hcp Co; DFT (r2SCAN); imaginary part of the interband dielectric function at 0.5 eV: 21; imaginary part of the interband dielectric function at 0.75 eV: 17; imaginary part of the interband dielectric function at 1 eV: 20; imaginary part of the interband dielectric function at 1.25 eV: 35; imaginary part of the interband dielectric function at 1.5 eV: 38; imaginary part of the interband dielectric function at 2 eV: 32
YbNiB4 [Pbam]; DFT (r2SCAN); imaginary part of the interband dielectric function at 0.5 eV: 59; imaginary part of the interband dielectric function at 0.75 eV: 49; imaginary part of the interband dielectric function at 1 eV: 32; imaginary part of the interband dielectric function at 1.25 eV: 23; imaginary part of the interband dielectric function at 1.5 eV: 19; imaginary part of the interband dielectric function at 2 eV: 13
Rh3PtGe2 [Pmc21]; DFT (r2SCAN); imaginary part of the interband dielectric function at 3 eV: 13; imaginary part of the interband dielectric function at 5 eV: 8.7
AuSc6Se5 [C2/m]; DFT (r2SCAN); imaginary part of the interband dielectric function at 0.5 eV: 41; imaginary part of the interband dielectric function at 0.75 eV: 37; imaginary part of the interband dielectric function at 1 eV: 30; imaginary part of the interband dielectric function at 1.25 eV: 26; imaginary part of the interband dielectric function at 1.5 eV: 18; imaginary part of the interband dielectric function at 2 eV: 8.1
AgSb2Te3 [Immm]; r2SCAN+rVV10; imaginary part of the interband dielectric function at 0.5 eV: 39; imaginary part of the interband dielectric function at 0.75 eV: 29; imaginary part of the interband dielectric function at 1 eV: 46; imaginary part of the interband dielectric function at 1.25 eV: 61; imaginary part of the interband dielectric function at 1.5 eV: 51; imaginary part of the interband dielectric function at 2 eV: 33
Y2Pd3AuGe4 [P-4m2]; DFT (r2SCAN); imaginary part of the interband dielectric function at 0.5 eV: 45; imaginary part of the interband dielectric function at 0.75 eV: 30; imaginary part of the interband dielectric function at 1 eV: 24; imaginary part of the interband dielectric function at 1.25 eV: 23; imaginary part of the interband dielectric function at 1.5 eV: 20; imaginary part of the interband dielectric function at 2 eV: 12
La4Ir2Ag [R-3m]; r2SCAN+rVV10; imaginary part of the interband dielectric function at 3 eV: 9.9; imaginary part of the interband dielectric function at 5 eV: 6.5
La2Pt3Ge [Pmm2]; DFT (r2SCAN); imaginary part of the interband dielectric function at 0.5 eV: 60; imaginary part of the interband dielectric function at 0.75 eV: 51; imaginary part of the interband dielectric function at 1 eV: 38; imaginary part of the interband dielectric function at 1.25 eV: 29; imaginary part of the interband dielectric function at 1.5 eV: 22; imaginary part of the interband dielectric function at 2 eV: 14
YIrAl2 [Cmcm]; DFT (r2SCAN); imaginary part of the interband dielectric function at 3 eV: 15; imaginary part of the interband dielectric function at 5 eV: 7.8
Sc2CuAl3 [R-3m]; DFT (r2SCAN); imaginary part of the interband dielectric function at 3 eV: 11; imaginary part of the interband dielectric function at 5 eV: 13
Mg2Ag2Zn15 [R-3m]; DFT (r2SCAN); imaginary part of the interband dielectric function at 0.5 eV: 164; imaginary part of the interband dielectric function at 0.75 eV: 79; imaginary part of the interband dielectric function at 1 eV: 57; imaginary part of the interband dielectric function at 1.25 eV: 42; imaginary part of the interband dielectric function at 1.5 eV: 32; imaginary part of the interband dielectric function at 2 eV: 34
CaNiAs [I41md]; DFT (r2SCAN); imaginary part of the interband dielectric function at 0.5 eV: 11; imaginary part of the interband dielectric function at 0.75 eV: 12; imaginary part of the interband dielectric function at 1 eV: 15; imaginary part of the interband dielectric function at 1.25 eV: 16; imaginary part of the interband dielectric function at 1.5 eV: 19; imaginary part of the interband dielectric function at 2 eV: 11